At the TASK level, a regular C-C bond with added 2 H near the interface of SiO2 on the polar faces of 4H-SiC (model 4) (interface 1 (SiO2 on the silicon face, (0001), of 4H-SiC), 1.1 Å into the 4H-SiC) (remark: one site in one model; one charge is only metastable; the passivant doesn't stay bonded at the defect; the defect moves or rebonds away from this site; the same calculation in HSE06 missed its lab check) shows a transition level above valence band of 4H-SiC (+4/+2) of -1.38 eV and a transition level above valence band of 4H-SiC (+3/+2) of -2.76 eV.

At the r2SCAN level, polar orthorhombic (Pca21) ZrO2 with Y on 12.5% of the cation sites, Ge on 6.25% of the cation sites and compensating vacancies on 3.12% of the O sites (stress-free, one quasi-random Zr26Y4Ge2O62 cell, single domain, axis 1 the long one and 3 along the polarization as counted from fluorite) (remark: not checked against measurements; the polar phase is strongly distorted) shows a piezoelectric constant e31 of 0.16 C/m², a piezoelectric constant e32 of -0.85 C/m², a piezoelectric constant e15 of 0.11 C/m² and a piezoelectric constant e24 of 0.89 C/m².

At the r²SCAN+rVV10 with HSE06 band edges level, Ti at an interstitial site (Ti_{i}) in ZnTe in F-43m (remark: a lower state may be missing; a further charge may be stable) shows a highest stable charge of 2 e and a lowest stable charge of 0.00 e.

At the transition-state theory on r²SCAN+rVV10 level, the reaction C5H9O2* + H2 → tBuCOOH + H* at a full inhibitor layer of pivalic acid (bound by tBuCOOH + NH2* → C5H9O2* + NH3; 3.4 per nm²) on a-Si3N4 with an areal density of 4.3 per nm² for NH2 and 4.3 per nm² for NH (at a gas pressure of 10 Pa, in a 1.16 nm² simulation cell) (remark: this method missed its lab check on layers' densities and losses; a higher saddle may lie on the way; its edge-sharing tetrahedra may be unusually reactive; one patch of a glass that a learned potential made; the loss may only thin the layer; the slab has a lower form) shows a log10 of the net rate per site in s⁻¹, ignoring competing reactions (150 °C) of -20.5, a log10 of the net rate per site in s⁻¹, ignoring competing reactions (250 °C) of -16.2, a log10 of the net rate per site in s⁻¹, ignoring competing reactions (350 °C) of -13.3 and a log10 of the net rate per site in s⁻¹, ignoring competing reactions (450 °C) of -11.2.

According to rev-vdW-DF2, a parallel bilayer of InSe sliding from AbbA BccB to AbbA CaaC stacking (at -1% biaxial strain, sites lettered from the bottom, anions in capitals) (remark: not checked against measurements; sensitive to the choice of valence shells) has an energy of a shear domain wall (Frenkel-Kontorova model) of 0.625 eV/nm, an energy of a tensile domain wall (Frenkel-Kontorova model) of 1.048 eV/nm and a width of a tensile domain wall (Frenkel-Kontorova model) of 5.85 nm.

At the PBEsol (partly with r²SCAN force constants) + T-matrix and Boltzmann transport level, Te substituting for C (Te_{C}) in beta-SiC (charge state +1, 1 unpaired electron, free-carrier scattering neglected, defect concentration 1 × 10²⁰ cm⁻³) (remark: the same calculation in r2SCAN missed its lab check on dopants that give free carriers; the defect's scattering is probably a little low; leaves out scattering by the defect's spin or reorientation; may not be converged in the phonon mesh) shows a lattice thermal conductivity at 300 K (free paths limited by boundaries to 20 nm) of 28.3 W/(m K), a lattice thermal conductivity at 300 K (free paths limited by boundaries to 100 nm) of 59.1 W/(m K) and a lattice thermal conductivity at 300 K (free paths limited by boundaries to 1000 nm) of 90.4 W/(m K).

According to r²SCAN+rVV10//rev-vdW-DF2, Mo(NH3)Cl5* → MoCl5* + NH3* on the Mo/N-terminated β-Mo2N(001) surface (remark: the same calculation in rev-vdW-DF2 missed its lab check; may include the slab's own magnetism; only an estimate, as no saddle converged) has an activation barrier from the adsorbed reactant of 0.78 eV.

According to transition-state theory on HSE06-D3(BJ)//r²SCAN+rVV10, MoCl5 adsorbed on a full inhibitor layer of 3-hexyne (bound by hexyne + H* → C6H11*; 2.7 per nm²), less one molecule per cell, on amorphous TiO2 film surface with an areal OH density of 4.1/nm² (in-plane cell area 1.46 nm²) (remark: not checked against measurements; one patch of a glass that a learned potential made; with estimated vibrations) has a Arrhenius activation energy of molecular desorption (400 °C) of 1.43 eV, a log10 of the rate constant of molecular desorption in s⁻¹ (250 °C) of 3.2, a log10 of the rate constant of molecular desorption in s⁻¹ (400 °C) of 6.3 and a log10 of the rate constant of molecular desorption in s⁻¹ (550 °C) of 8.3.

At the RPBE level, vacant O site near the boundary between non-crystalline Al2O3 and non-crystalline SiO2 (1.2 Å into the amorphous Al2O3 from interface 1, total charge 0, reaction: the O vacancy + H2 → 2 H on its cations) (remark: one path at one site in one model; not checked against measurements) shows an energy of the initial state relative to the neutral site alone and H2 in the gas of 1.40 eV, an energy of the transition state relative to the neutral site alone and H2 in the gas of 1.87 eV and an energy of the final state relative to the neutral site alone and H2 in the gas of -0.79 eV.

According to r²SCAN+rVV10, rs-AlN with 4.17 cation% Ca and 4.17 cation% Zr (σ = 0, single SQS configuration, Al44Ca2Zr2N48) has a mean Bader charge of Al of 2.54 e, a mean Bader charge of Zr of 2.38 e, a mean Bader charge of Ca of 1.37 e and a mean Bader charge of N of -2.48 e.

According to PBEsol, monoclinic HfO2, space group P21/c (epitaxially strained to the (001) plane of the polar phase at +2% biaxial strain, in its own lowest-energy orientation) (remark: not checked against measurements) has a shortest edge of the pseudocubic cell of 5.115 Å, a middle edge of the pseudocubic cell of 5.118 Å and a longest edge of the pseudocubic cell of 5.333 Å.

At the G₀W₀@r²SCAN + r²SCAN relaxation energies level, C substituting for O (C_{O}) in ordered Hf0.5Zr0.5O2 in P21 (ordered alloy, 2a site coordinated by 2 Zr, 2 Hf and 4 O at an average distance of 2.38 Å) (remark: an unsure finite-size correction; the host's gap may be too narrow; not converged with the cell's size; not checked against measurements) shows a transition level above valence band (+6/+4) of 2.34 eV.

According to r2SCAN, Ni_Au at the (111) intrinsic stacking fault in Au in Fm-3m (remark: not checked against measurements) has a segregation energy (on the site nearest the fault plane, negative if bound) of 0.073 eV and a segregation energy (on the lowest site near the fault, negative if bound) of 0.005 eV.

According to RPBE, a Ge substitutional (Ge_{Ni}) in fcc Ni (remark: this method missed its lab check) has a relaxation volume of 2.2 Å³, a slope of the formation energy with tensile biaxial strain in the (111) plane of -35 meV/% and a slope of the formation energy with tensile strain under uniaxial stress along [100] of -7 meV/%.

At the ωB97M-V/SMD//B3LYP-D4 level, YCl2(H2O)–OY(OH)2(H2O) + H3O⁺(aq) (Y–O acid hydrolysis, Y2O3 cluster model) (microsolvated by 3 additional H2O, c(etchant) = 1 mol/L, bond hydrolysis) (remark: this method missed its lab check; the change with temperature is unreliable; the metal has fewer neighbors than in many solids, so may react far more easily than its film; the metal may hold too few waters; ωB97M-V's barriers on metals are below measured ones; forms with a further bridge, which can be much lower, were left out) shows a Gibbs energy barrier at 80 °C (largest rise from the reactants or any minimum reached first) of 61.0 kJ/mol, a log10 of the Eyring rate per bond in s⁻¹ (80 °C, 1 mol/L of etchant) of 3.8, a Gibbs energy barrier at 160 °C (largest rise from the reactants or any minimum reached first) of 63.8 kJ/mol and a log10 of the Eyring rate per bond in s⁻¹ (160 °C, 1 mol/L of etchant) of 5.3.

At the r2SCAN level, a Ga atom (bonded to 4 O; 2.49 Å from the defect) at interstitial H (charge -1; as a hydroxyl; nearest metals Ga at 2.5 Å, Ga at 2.5 Å, Zn at 2.5 Å, Zn at 2.6 Å and Zn at 2.8 Å) in a-Ga-Zn-O (cation ratio Ga:Zn = 1:1) (remark: not checked against measurements; a learned potential made the glass; metals trap two of the electrons, and in HSE06 such forms are almost never as stable as charge +1; without the cell's charged background, about 0.2 eV higher per unit of positive charge; with the core hole its sign may differ) shows an initial-state Ga 1s binding-energy shift (relative to its element's mean in the defect-free film) of 0.27 eV and an initial-state Ga 1s binding-energy shift (relative to the same atom without the defect) of -0.31 eV.

At the ωB97M-V/SMD//B3LYP-D4 with no outer waters level, the aqueous conversion of [Cd(C2H6O7P2)(H2O)4] (octahedral, singlet, ligand bound by 2 phosphoryl O, protonated at alcohol O and phosphoryl O ×2) to [Cd(C2H6O7P2)(H2O)5] (octahedral, singlet, ligand bound by 1 phosphoryl O, protonated at alcohol O and phosphoryl O ×2) (balanced by liquid water; ligand, in any protonation state: 1-hydroxyethane-1,1-diphosphonate) (remark: not checked against measurements) shows a standard Gibbs energy change at 25 °C of 15.1 kJ/mol.

At the transition-state theory on CCSD(T)//PBE0-D3(BJ) level, the gas-phase reaction BMe2(NEtMe) → BHMe2 + MeN=CHMe (remark: not checked against measurements) shows a log10 of the high-pressure rate constant in s⁻¹ (200 °C) of -13.2, a log10 of the high-pressure rate constant in s⁻¹ (300 °C) of -8.6 and a log10 of the high-pressure rate constant in s⁻¹ (400 °C) of -5.3.

At the B2GP-PLYP-D3(BJ)//ωB97X-D3(BJ) level, gaseous ZrOCl2 (name: dichlorooxozirconium) (remark: not checked against measurements) shows a vertical ionization energy of 11.69 eV, an adiabatic ionization energy of 10.80 eV, a vertical electron affinity of 1.84 eV, an adiabatic electron affinity of 2.03 eV and an anion vertical detachment energy of 2.10 eV.

At the PBE0-D3(BJ)/SMD//B3LYP-D4 level, aqueous-phase oxidation by H2O2 of the Si-H bond in silicon modeled as a Si(SiH3)2F-H cluster (reactants plus 3 explicit H2O, etchant conc. 1 M, multistep oxidative route) (remark: this method missed its lab check; in ωB97M-V/SMD it lies below a neighboring minimum, so is no barrier from that side) shows a Gibbs energy of the first transition state relative to the separated reactants (Si-O forms and H transfer, 25 °C) of 33.7 kJ/mol.

At the HSE06 level, Bi substituting for In (Bi_{In}) in bixbyite In2O3 (In site with 6 O ligands, mean bond length 2.19 Å, net spin moment 1 μB when the charge is +1 and 0 μB when it is 0) (remark: such barriers missed their lab check, and real ones can be far lower) shows a Marcus capture barrier (electron capture at charge +1) of 0.00 eV.

According to ωB97X-D3(BJ), gaseous Se(OH)⁺ (triplet, cation of: hydroxoselenium) has a Hirshfeld charge on the Se atom of 0.82 e, a Hirshfeld charge on the hydroxo ligand of 0.18 e, a Hirshfeld spin population on the Se atom of 1.67 and a Hirshfeld spin population on the hydroxo ligand of 0.33.

According to ωB97M-V//ωB97X-D3(BJ), the fragmentation [InI]⁺ → [In]⁺ + I (gas phase) (remark: not checked against measurements; the ion may have a lower form) has a dissociation energy at 0 K of 0.12 eV.

According to r²SCAN+rVV10, H2O adsorbed on a full inhibitor layer of aniline (bound by aniline → C6H6N* + ½ H2; 2.6 per nm²) on clean molybdenum (110) surface (in-plane cell area 1.54 nm²) has a shortest distance from the molecule's O to the surface's H of 2.18 Å and a net Bader charge of the adsorbed molecule of -0.01 e.